Computed values

ZnTi2P2Cl2 in Cm
functional: DFT (PBEsol)
DOS within ~0.2 eV of E_F: 0.568 states/eV per atom